Simulation summary

Q: What does DFT (PBE) give for Rb2NiTe2 (Immm) (+1% uniaxial strain along [010]) (remark: without LO-TO splitting)?
A: The ω_max(Γ) is 228 cm^-1.